First-principles data

1. the reaction HfH(cyclo[CCHCHCHCH])Cl* → Hf(cyclo[CCHCHCHCH])Cl* + H* on Hf/N-terminated HfN(100): rev-vdW-DF2 r(Hf···H) of the scissile bond in the transition structure 3.35 Å, rigid-slab imaginary frequency at the first-order saddle point, given as a positive number 371 cm⁻¹, net adsorbate charge at the transition state from Bader analysis -1.00 e, zero-point energy correction to the forward activation energy -0.07 eV